DFT results

At the r²SCAN on r²SCAN+rVV10 geometries level, a surface Si atom (bonded to 3 N, and to Si of the adsorbate; 0.2 Å below the adsorbate-free surface's top heavy atom) beside reacted Si2H6 (split into SiH2 (on N and Si), H (on Si) and SiH3 (on N and Si)) on clean β-Si3N4(0001) surface (θ = 0.67 nm⁻²) (remark: the surface is metastable, as it has a lower form; other products may be lower) shows a Bader charge of Si (ground state) of 2.14 e and a Bader charge of Si (with the core hole, counting its charge) of 1.79 e. At the r²SCAN on r²SCAN+rVV10 geometries level, a surface Si atom (bonded to 3 Si, and to O of the adsorbate; 0.3 Å below the adsorbate-free surface's top heavy atom; one of 2 alike) beside reacted RuO4 (inserted into a surface Si-Si bond) on bare Si(100), with buckled dimers (p(2×2)) (coverage 0.85 per nm²) (remark: other products may be lower) shows a Bader charge of Si (ground state) of 0.99 e, a Bader charge of Si (with the core hole, counting its charge) of -0.13 e and a range of the initial-state Si 2p3/2 shifts over the like atoms (highest less lowest) of 0.06 eV.